Simulation summary

rock-salt CsBr (#225)
functional: r2SCAN
remark: doubtful
hole mass (harmonic mean over directions): 1.650 m_e

orthorhombic Al₂Ni₂CoNb (#38)
functional: AM05
formation energy: -0.4 eV/atom

trigonal ordered Ge₀.₇₅Sn₀.₂₅ (#164), biaxially strained by -1.6% in the (0001) plane
functional: PBEsol
energy relative to the unstrained cell: 6.396 meV/atom
mean in-plane stress, positive in tension: -2.420 GPa

rhombohedral ZrAl₂PbO₆ (#155)
functional: HSE06@PBE
calculated band gap: 3.7 eV

Sr2ZrHfO6 (Amm2), at 6 GPa
functional: PBEsol
remark: doubtful
hole mass (harmonic mean over directions): 1.254 m_e

cubic MnAu (#221), cell parameters taken from VMn
functional: PBEsol
largest spin moment on one atom: 2.878 μB
Drude plasma energy (mean over directions): 6.947 eV
resistivity times mean free path, ρλ (mean over directions): 4.952 10⁻¹⁶ Ω m²
measured: unstrained MnAu (phase not stated): ordered moment = 4.6 μB (for Mn, neutron diffraction)

monoclinic InAuCl₄ (#12)
functional: PET-OMAD-S+D3(BJ) (machine-learned potential)
lowest optical phonon at the zone centre (negative if imaginary): -113.3 cm⁻¹

CrO3 (Ama2), -1.5% uniaxial strain along [001]
functional: PBE+D3(BJ)
lowest optical phonon at the zone centre (negative if imaginary): 76.00 cm⁻¹
mean electronic relative permittivity: 4.205
long-wavelength refractive index (mean over directions): 2.050
measured: CrO3 (Ama2): refractive index = 1.874 (film, at 564 nm)

LaAlO3 (I4/mcm), +1% uniaxial strain along [001]
functional: PBE
lattice constant a: 5.381 Å
lattice constant c: 7.761 Å
density: 6.323 g/cm³
mean distance to the nearest neighbour: 2.048 Å
shortest distance from O to its first shell of neighbours: 1.921 Å
longest distance from O to its first shell of neighbours: 1.940 Å
measured: unstrained LaAlO3 (perovskite, R-3c): density = 6.532 g/cm³ (from unit-cell volume)

cubic CrLiCsO₄ (#216), biaxially strained by +3% in the (111) plane
functional: PBE
energy relative to the unstrained cell: 6.859 meV/atom
mean in-plane stress, positive in tension: 1.759 GPa

tetragonal ordered Zr₀.₅Ti₀.₅CoBi (#115)
functional: r2SCAN+rVV10
remark: doubtful
electron effective mass: 1.77 m_e

ZrHf5N6 (C2/m)
functional: PBE
density of states within about 0.4 eV of the Fermi level: 0.294 states/eV per atom